a-InGaZnO4 (cooling rate 270 K/ps), nearest metal to an H on metal at an O vacancy holding one H (charge +1)
functional: r2SCAN
remark: such values missed their lab check; a learned potential made the glass; some sites include a lasting rearrangement of the glass
maximum magnitude of C_Q(⁷¹Ga) over 14 such Ga sites: 29.2 MHz
1σ dispersion of the absolute quadrupole coupling constant C_Q of gallium-71 over 14 sites occupied by gallium: 7.6 MHz
size of the quadrupole coupling C_Q of ⁷¹Ga (mean over the 9 sites where it's bonded to 3 O and 1 H): 17.9 MHz
size of the quadrupole coupling C_Q of ⁷¹Ga (mean over the 4 sites where it's bonded to 4 O and 1 H): 13.8 MHz